TlTcF₆ (space group R3̄m) by r²SCAN → electron mass (in the ab plane) 11 m_e, electron mass (along c) 1.0 m_e